compound	space group	theory	computed band gap [eV]
Cu<sub>4</sub>GeS<sub>8</sub>SiZn<sub>2</sub>	Amm2	DFT-HSE06	2.0
CuGeP<sub>3</sub>Si	Cm	BEEF-vdW	0.0